Computed values

derived from G₀W₀@HSE06 gives tetragonal ordered NaHg$_{0.5}$Zn$_{0.5}$Br$_2$ (I-42m, no. 121) an E<sub>g</sub>(G0W0) − E<sub>g</sub>(HSE06) of 1.75 eV.
derived from G₀W₀@HSE06 gives ReCd<sub>4</sub>Na<sub>5</sub>O<sub>10</sub> (C2/m) (start: HSE06) an E<sub>g</sub>(G0W0) − E<sub>g</sub>(HSE06) of 0.67 eV.
derived from G₀W₀@HSE06 predicts that Si3O6I (R-3m) has an E<sub>g</sub>(G0W0) − E<sub>g</sub>(HSE06) of 2.41 eV.
derived from spin-polarised G₀W₀@HSE06 predicts that Ag<sub>2</sub>CoSO<sub>4</sub>F<sub>3</sub> (P1) (start: HSE06) has an E<sub>g</sub>(G0W0) − E<sub>g</sub>(HSE06) of 1.44 eV.
derived from spin-polarised G₀W₀@HSE06 predicts that AgCO2F2 (P21/c) (start: HSE06) has an E<sub>g</sub>(G0W0) − E<sub>g</sub>(HSE06) of 1.34 eV.
derived from G₀W₀@HSE06 predicts that WRb<sub>4</sub>S<sub>5</sub> (P2<sub>1</sub>) (start: HSE06) has an E<sub>g</sub>(G0W0) − E<sub>g</sub>(HSE06) of 1.06 eV.
derived from G₀W₀@HSE06 gives CdNa<sub>4</sub>O<sub>3</sub> (Cc) an E<sub>g</sub>(G0W0) − E<sub>g</sub>(HSE06) of 1.27 eV.
derived from G₀W₀@HSE06 predicts that Sc<sub>2</sub>Ge<sub>2</sub>TeF<sub>13</sub> (P2<sub>1</sub>/c) has an E<sub>g</sub>(G0W0) − E<sub>g</sub>(HSE06) of 0.91 eV.
derived from G₀W₀@HSE06 gives ordered Cd<sub>0.5</sub>Zn<sub>0.5</sub>Te (P-4m2) an E<sub>g</sub>(G0W0) − E<sub>g</sub>(HSE06) of 0.41 eV.
derived from G₀W₀@HSE06 predicts that K2Ba(O2)2 (I4/mmm) has an E<sub>g</sub>(G0W0) − E<sub>g</sub>(HSE06) of 1.17 eV.
derived from G₀W₀@HSE06 gives W<sub>3</sub>IrYO<sub>12</sub> (R-3) (start: HSE06) an E<sub>g</sub>(G0W0) − E<sub>g</sub>(HSE06) of 1.04 eV.
derived from G₀W₀@HSE06 gives Sc<sub>2</sub>Ge<sub>2</sub>NF<sub>13</sub> (P-1) (start: HSE06) an E<sub>g</sub>(G0W0) − E<sub>g</sub>(HSE06) of 2.18 eV.
derived from G₀W₀@HSE06 gives NaHF<sub>2</sub> (R-3m) an E<sub>g</sub>(G0W0) − E<sub>g</sub>(HSE06) of 3.90 eV.
derived from G₀W₀@HSE06 gives CdTe (Pm-3n) (start: HSE06) an E<sub>g</sub>(G0W0) − E<sub>g</sub>(HSE06) of 0.44 eV.
derived from G₀W₀@HSE06 predicts that CdNa<sub>2</sub>OF<sub>2</sub> (P4/nmm) has an E<sub>g</sub>(G0W0) − E<sub>g</sub>(HSE06) of 0.93 eV.
derived from spin-polarised G₀W₀@HSE06 gives Ag2MnCO2F6 (P-1) (start: HSE06) an E<sub>g</sub>(G0W0) − E<sub>g</sub>(HSE06) of 2.64 eV.
derived from G₀W₀@HSE06 gives Cd<sub>3</sub>Na<sub>2</sub>S<sub>6</sub> (C2) an E<sub>g</sub>(G0W0) − E<sub>g</sub>(HSE06) of 0.74 eV.
derived from G₀W₀@HSE06 predicts that MoCs<sub>10</sub>As<sub>14</sub>O<sub>3</sub>SI<sub>2</sub> (P1) (start: HSE06) has an E<sub>g</sub>(G0W0) − E<sub>g</sub>(HSE06) of 1.13 eV.
derived from G₀W₀@HSE06 predicts that Pt<sub>8</sub>CrO<sub>32</sub>S<sub>7</sub> (P-4) (start: HSE06) has an E<sub>g</sub>(G0W0) − E<sub>g</sub>(HSE06) of 0.76 eV.
derived from G₀W₀@HSE06 predicts that N<sub>3</sub>O<sub>16</sub>Zr<sub>4</sub>P<sub>2</sub>HF<sub>10</sub> (P1) (start: HSE06) has an E<sub>g</sub>(G0W0) − E<sub>g</sub>(HSE06) of 3.62 eV.
derived from G₀W₀@HSE06 gives InAgF<sub>4</sub> (R-3m) an E<sub>g</sub>(G0W0) − E<sub>g</sub>(HSE06) of 2.13 eV.
derived from G₀W₀@HSE06 predicts that MoCs<sub>8</sub>As<sub>14</sub>S<sub>4</sub> (C2) (start: HSE06) has an E<sub>g</sub>(G0W0) − E<sub>g</sub>(HSE06) of 0.86 eV.
derived from G₀W₀@HSE06 predicts that Na4CdOF4 (I4/mmm) has an E<sub>g</sub>(G0W0) − E<sub>g</sub>(HSE06) of 0.83 eV.
derived from G₀W₀@HSE06 predicts that Na2ZnOF2 (Cmc21) has an E<sub>g</sub>(G0W0) − E<sub>g</sub>(HSE06) of 2.19 eV.
derived from G₀W₀@HSE06 gives NaF3 (R-3m) an E<sub>g</sub>(G0W0) − E<sub>g</sub>(HSE06) of 3.39 eV.